DFT results

wurtzite aluminum nitride, P atom occupying a N lattice site (P(N)), charge +1, 1 unpaired electron, no free-carrier scattering, 1e20 defects/cm³, averaged over directions / PBEsol (partly with r²SCAN force constants) + T-matrix and Boltzmann transport (remark: the same calculation in r2SCAN missed its lab check on dopants that give free carriers; the defect's scattering is probably a little low; leaves out scattering by the defect's spin or reorientation; sensitive to a small gap between the defect's levels) / reduction of the lattice thermal conductivity at 300 K 70 % / added thermal resistivity at 300 K 7.6 m K/kW
amorphous SiO2 surface with an OH density of 4.1 nm⁻², reaction O-H* + Ru(EtCp)(dmpd) → O-Ru(EtCp)* + Hdmpd (Ru(EtCp)(dmpd) = (2,4-dimethylpentadienyl)(ethylcyclopentadienyl)ruthenium) at a full inhibitor layer of trimethoxy(propyl)silane (bound by Si(nPr)(OMe)3 + H* → SiC5H13O2* + CH4O; 2.8 per nm²), 1.45 nm² cell / optB88-vdW//r²SCAN+rVV10 (remark: not checked against measurements; from a constrained structure, not a true saddle; one patch of a glass that a learned potential made; the slab has a lower form) / transition-state energy (relative to the separated reactants) 3.16 eV / activation barrier (from the adsorbed state) 4.04 eV / shift of the transition-state energy by the inhibitor (inhibited less uninhibited surface, each at its best site) 3.99 eV
gaseous GeH, name: germylidyne radical / binary-encounter-Bethe (BEB) theory on Hartree-Fock orbitals with an ωB97M-V threshold / peak total electron-impact ionization cross section 5.06 Å²
rhodium metal [#225], exchange of a solute Ti atom with a neighboring Rh vacancy, 2.69 Å jump with fractional vector 0, 0.5, 0.5 / LAK + a wind-force scattering model (remark: the same calculation in r2SCAN missed its lab check; its sign is often wrong in transition metals) / electron-wind coefficient K, the wind's effective charge times the resistivity (negative if pushed along the electron flow) (current along the jump) 69 μΩ cm
near-interface P_Si defect on a Si DB site (three N neighbors) in the SiO2/Si3N4 stack, 6.8 Å into the amorphous Si3N4 from interface 1 / HSE (remark: one site in one model; not checked against measurements) / passivation reaction energy (negative if exothermic) exchanging atoms with black P and Si (Fermi level at mid-gap of amorphous Si3N4) 1.98 eV
borophosphosilicate glass with three B and two P to 14 Si (modelled as Si28B6P4O75), reaction P-O + HF → P-F + H-O of one molecule with one P-O bond, lowest found in a search over such bonds / rev-vdW-DF2 on r²SCAN+rVV10 geometries (remark: barely checked against measurements; the glass is a bond-switching model; probably about 0.2 eV too low, to judge by coupled cluster on molecules; the molecule may have easier ways to react; a higher saddle may lie on the way; the H passes by way of another atom) / transition-state energy (relative to the free gas and the empty glass) 0.40 eV
β-silicon nitride [#176], Mn atom occupying a Si lattice site (Mn(Si)), in its lowest form at each charge / r²SCAN (remark: not checked against measurements) / relaxation volume (charge 0) 4.4 Å³
an isolated pair of neutral Tc and In atoms, lowest electronic state found, classical scattering by the repulsive part of the potential, by centre-of-mass energy / scalar-relativistic PBE0 (remark: not checked against measurements) / momentum-transfer cross section (at 100 eV) 5.22 Å² / momentum-transfer cross section (at 300 eV) 3.29 Å² / momentum-transfer cross section (at 1000 eV) 1.85 Å² / momentum-transfer cross section (at 3000 eV) 1.02 Å²
interstitial S inside the layer in free-standing monolayer 2H-WS2 / HSE (remark: the same atoms are lower as another defect; the spin is unsure; such sites, shapes and spins missed their lab check) / net spin moment (charge -1) 3 μB
hafnia, O primary knock-on atom (PKA), monoclinic baddeleyite structure, axes a < b < c, β = 99°, bonded to 4 Hf, 192-atom cell at 0 K, kicked about 3° off the line of one of its bonds, towards that neighbour, 3° from pointing at a bonded neighbour, 53° from the c axis, on a line that passes 0.1 Å from the Hf atom 2.1 Å ahead, one trajectory after a recoil of 35.7 eV / r²SCAN molecular dynamics (remark: the pseudopotentials are a few % off in the closest collision) / kinetic energy of the struck atom (at 312.71 fs) 0.04 eV / kinetic energy of the struck atom (at 470.2 fs) 0.01 eV
AlN (wurtzite), La content 25% of all cation sites, La in alternate (0001) layers only, stress-free, Al36La12N48 cell / GGA-PBEsol (remark: the same calculation in r2SCAN+rVV10 missed its lab check) / optical permittivity perpendicular to c 6.50 / optical permittivity along c 5.98
bare CoSi2(111) slab whose topmost trilayer is Si–Co–Si, surface Co atom (bonded to 7 Si, and to Si of the adsorbate; 0.5 Å below the adsorbate-free surface's top heavy atom) beside reacted SiH3(NEt2) (split into C4H12NSi (on Co and Si) and H (on Co and Si)), coverage 0.91 per nm² / PBEsol ΔSCF on r²SCAN+rVV10 geometries (remark: its lab check passed, but had no case like this; its calibration, in a metal, may not carry over; other products may be lower) / core-level Co 2p3/2 binding energy (from the Fermi level, calibrated to one measured line) 778.78 eV
reaction OsOF3(g) + e⁻ → OsF3⁺(g) + O⁻(g) + e⁻ / PBE0-D3(BJ)//ωB97X-D3(BJ) (remark: not checked against measurements) / thermochemical threshold energy at 0 K 13.53 eV
reactant complex (RC) of the protolysis In(CH3)3(g) + N2H4(g) → In(NH2NH)(CH3)2(g) + CH4(g), singlet / ωB97X-D3(BJ) / entropy at 298 K and 1 bar relative to the separated reactants -154.3 J/(mol K) / total Hirshfeld charge on the first reactant's atoms -0.22 e
zirconium disilicide [#63], Ni atom occupying a Si lattice site (Ni(Si)), the 4c Si site whose nearest neighbor is Si at 2.60 Å / RPBE (remark: not checked against measurements) / formation energy relative to that of Ni's most stable site (extreme Zr-rich limit, where a native defect costs no energy) 0.00 eV / formation energy relative to that of Ni's most stable site (extreme Si-rich limit, where a native defect costs no energy) 1.18 eV / formation energy relative to that of Ni's most stable site (chemical potentials midway between their two extremes) 0.00 eV
aqueous reaction H14F2Si10 (SMILES F[Si]1(F)[SiH]2[SiH2][SiH]3[SiH2][SiH]([SiH2]2)[SiH2][SiH]1[SiH2]3) + H2O → H16F2OSi10 (SMILES O[Si](F)(F)[SiH]1[SiH2][SiH]2[SiH2][SiH2][SiH2][SiH]([SiH2]2)[SiH2]1), undissociated molecules at 1 mol/L in pure water, no explicit solvent / ωB97M-V/SMD//B3LYP-D4 (remark: checked against only a few measurements) / Gibbs energy of reaction at 25 °C -83.0 kJ/mol / electronic energy of reaction -106.7 kJ/mol
gas-phase dissociative attachment (e + SnH3(SH) → SH⁻ + SnH3) / ωB97M-V//ωB97X-D3(BJ) (remark: not checked against measurements) / thermochemical threshold energy at 0 K 0.83 eV
wurtzite GaN with Zn on 25% of the cation sites and Hf on 25% of the cation sites, stress-free, one quasi-random Ga24Zn12Hf12N48 cell, single domain / GGA-PBEsol (remark: not checked against measurements) / piezoelectric constant e33 2.54 C/m² / piezoelectric constant e31 -0.50 C/m² / piezoelectric constant e15 -0.26 C/m² / piezoelectric constant e31,f of a clamped film -2.06 C/m²
interstitial H near the interface of nitrided SiO2 on 4H-SiC(11-20), 1.5 Å into the amorphous SiO2 from interface 2, bonded to 1 N at charge +1, bonded to 1 Si at charge -1 / HSE (remark: one site in one model; a metastable level; the defect moves or rebonds away from this site; this method missed its lab check; includes rebonding) / vertical level above valence band of 4H-SiC (charge 0 to -1) 3.52 eV / relaxation energy after the vertical transition (charge 0 to -1) 1.91 eV / mass-weighted displacement ΔQ between the charge states (0/-1) 8.6 amu^½ Å
acac ligand loss from Al(CH3CH(CH2)CH3)2(acac)* to give Al(CH3CH(CH2)CH3)2* and acac* on the Al/Rh termination of RhAl(110), acac: acetylacetonate / harmonic transition-state theory on optB88-vdW//rev-vdW-DF2 (remark: the same calculation in rev-vdW-DF2 missed its lab check on barriers; the barrier may be too low, as DFT didn't follow the whole path; DFT didn't follow the whole path) / log10 of the forward rate constant in s⁻¹ (200 °C) 5.6 / log10 of the forward rate constant in s⁻¹ (300 °C) 7.4 / log10 of the forward rate constant in s⁻¹ (400 °C) 8.8 / log10 of the backward rate constant in s⁻¹ (300 °C, per site at unit coverages) 9.3 / log10 of the reaction probability per collision from the gas (300 °C) 0.0
gas-phase bond fission of ZnClBr yielding ZnCl + Br / ωB97M-V//ωB97X-D3(BJ) (remark: not checked against measurements) / bond dissociation energy at 0 K 3.80 eV
isolated system of one neutral chromium atom and one neutral platinum atom, lowest electronic state found, relative to the separate atoms / scalar-relativistic CCSD(T) (remark: not checked against measurements) / interaction energy (0.35 Å apart) 6883.8 eV / interaction energy (0.4 Å apart) 4678.8 eV / interaction energy (0.45 Å apart) 3277.0 eV / interaction energy (0.5 Å apart) 2361.9 eV / interaction energy (0.6 Å apart) 1292.4 eV / interaction energy (0.7 Å apart) 716.0 eV
InGaZnO4 in the amorphous phase, O atom (neighbours Zn at 1.89 Å (which has 4 O), Zn at 1.94 Å (3 O), In at 2.05 Å (4 O), Zn at 2.33 Å (5 O); 3.89 Å from the defect) at an O vacancy holding one H (charge -1; as H on metal; the missing O was bonded to 1 In and 3 Zn; nearest metals In at 1.4 Å, Zn at 2.2 Å, Zn at 2.4 Å, Zn at 3.0 Å and In at 3.2 Å) / r²SCAN ΔSCF (remark: not checked against measurements; a learned potential made the glass; metals trap two of the electrons, and in HSE06 such forms are almost never as stable as charge +1; includes a lasting rearrangement of the glass; without the cell's charged background, about 0.2 eV higher per unit of positive charge) / core-level O 1s binding-energy shift (relative to its element's mean in the defect-free film) -0.79 eV
gas-phase dissociative attachment (e + Hf(CF3)Cl3 → CF3⁻ + HfCl3) / B2GP-PLYP-D3(BJ)//ωB97X-D3(BJ) (remark: not checked against measurements) / thermochemical threshold energy at 0 K 1.48 eV
amorphous ternary oxide containing indium and zinc in a mole ratio of 1 to 1, In atom (bonded to 5 O at 2.00 to 2.30 Å), defect-free, quenched sample 1 / LAK on r²SCAN geometries (remark: such values missed their lab check, which had only other elements; a learned potential made the glass) / quadrupole coupling C_Q of ¹¹⁵In -290 MHz
surface reaction HN(CH3)2_ads → N(CH3)2_ads + H_ads on CoSi(100), Co/Si termination / harmonic transition-state theory on rev-vdW-DF2 (remark: this method missed its lab check on barriers) / log10 of the forward rate constant in s⁻¹ (200 °C) 2.7 / log10 of the forward rate constant in s⁻¹ (300 °C) 4.5 / log10 of the forward rate constant in s⁻¹ (400 °C) 5.7 / log10 of the backward rate constant in s⁻¹ (300 °C, per site at unit coverages) 4.7 / log10 of the reaction probability per collision from the gas (300 °C) -0.6
the gas-phase dissociation WF3(OH)⁺ → WF3⁺ + OH / ωB97M-V//ωB97X-D3(BJ) (remark: not checked against measurements; a ground state's spin is unsure; spin-contaminated) / dissociation energy at 0 K 4.64 eV
amorphous ternary oxide containing indium and gallium in a mole ratio of 1 to 2, O atom (bonded to 3 Ga; 2.56 Å from the defect) at interstitial H (charge +1; as a hydroxyl; nearest metals Ga at 2.5 Å, Ga at 2.5 Å, Ga at 2.7 Å, Ga at 3.3 Å and Ga at 3.5 Å) / r²SCAN (remark: such values missed their lab check; a learned potential made the glass) / quadrupole coupling C_Q of ¹⁷O 4.57 MHz / field-gradient asymmetry η 0.44
Ba-substituted anatase TiO2 with 1 Ba on the Ti sublattice and 1 vacancy on the O sublattice per 12 f.u., lowest arrangement found, stress-free, space group P1 / r²SCAN+rVV10 (remark: not checked against measurements; the anatase cell is partly reconstructed) / share of O in the valence band edge 0.94 / share of Ti in the valence band edge 0.06 / share of Ti in the conduction band edge 0.93 / share of O in the conduction band edge 0.07
gaseous SiOCl, name: chlorooxosilicon / binary-encounter-Bethe (BEB) theory on Hartree-Fock orbitals with an ωB97M-V threshold / peak total electron-impact ionization cross section 7.01 Å²
amorphous ternary oxide containing indium and zinc in a mole ratio of 2 to 1, O atom (bonded to 2 In and 2 Zn; 2.48 Å from the defect) at an O vacancy holding two H (charge 0; as two H on metals; the missing O was bonded to 4 In; nearest metals In at 2.1 Å, In at 2.2 Å, In at 2.7 Å, In at 3.0 Å and In at 3.5 Å) / HSE06 on r²SCAN geometries (remark: such values missed their lab check; a learned potential made the glass; the structure isn't a minimum in HSE06) / quadrupole coupling C_Q of ¹⁷O -2.95 MHz
solid Si3O3Cl6 (SMILES Cl[Si]1(Cl)O[Si](Cl)(Cl)O[Si](Cl)(Cl)O1), molecular crystal, space group P-1, 2 formula units per primitive cell / rev-vdW-DF2 (remark: this method missed its lab check on differences between like compounds) / change in zero-point energy on sublimation -2.0 kJ/mol